## NaCuS (space group P4/nmm)
HSE results
energy of formation: -0.78 eV per atom

## TlGd4O4Br (space group P42/mmc)
r²SCAN results
energy of formation: -2.85 eV per atom